Formula, Space group, Method, Separation of the two highest valence bands in the VBM spin channel [eV], Magnitude of the VBM offset between spin channels [eV]
rubidium lithium nickel fluoride (Rb2LiNiF6), "I4/mmm, #139", r²SCAN+U, 0.79, 0.73